* ScTlF6 (#148), in the unit cell of InTlF6: PBEsol (remark: doubtful) harmonic mean of the directional hole effective masses 5.927 mₑ
* ordered Mg0.5Cd0.5Se0.5Te0.5 (#160): AM05 harmonic mean of the directional hole effective masses 0.263 mₑ
* Cs2UO2Cl4 (cesium uranyl tetrachloride) (#12), (001) plane strained biaxially by +1.5%: MGGAC (remark: doubtful) harmonic mean of the directional hole effective masses 5.734 mₑ
* Bi2S3 (bismuth trisulfide) (#56), +2.4% (001) biaxial strain, out-of-plane dimension fixed: PBEsol (remark: doubtful) harmonic mean of the directional hole effective masses 1.040 mₑ
* CuPN2 (I-42d), -0.8% uniaxial strain along [001]: WC (remark: doubtful) harmonic mean of the directional hole effective masses 2.016 mₑ
* Ca4PdO6 (#167): LDA (remark: doubtful) harmonic mean of the directional hole effective masses 1.794 mₑ
* ordered AlAs0.75Sb0.25 (#160), under uniaxial strain of -2% in the [0001] direction: r2SCAN harmonic mean of the directional hole effective masses 0.281 mₑ, E(ε) − E(0) 3.979 meV atom⁻¹, uniaxial stress σ (positive in tension) -2.595 GPa
* TlInF2 (#38): TASK (remark: doubtful) harmonic mean of the directional hole effective masses 1.582 mₑ
* Ag5Se2Cl (C2/m), +1.6% biaxial strain in the (001) plane: PBEsol (remark: doubtful: it relaxed to a cell whose proportions differ from the given one's by over 8%) harmonic mean of the directional hole effective masses 0.578 mₑ, E(ε) − E(0) 2.742 meV atom⁻¹, direction-averaged in-plane stress σip (positive for tension) 1.391 GPa
* MgBe4SSe4 (R3m), +1% biaxial strain in the (10-10) plane: EV93 harmonic mean of the directional hole effective masses 0.680 mₑ
* CaIrO3-type magnesium metasilicate, under uniaxial strain of -1.2% in the [100] direction: AK13 (remark: doubtful) harmonic mean of the directional hole effective masses 1.398 mₑ
* C7H4I2Se (#11): HSE06+D3(BJ) (remark: doubtful) harmonic mean of the directional hole effective masses 1.346 mₑ